Simulation summary

crystal  system  theory  hole effective mass (harmonic mean over directions) [mₑ]
ordered Sn₀.₅Ge₀.₅S₀.₅Se₀.₅  2D form, +2% uniaxial strain along a shortest lattice vector  WC  0.180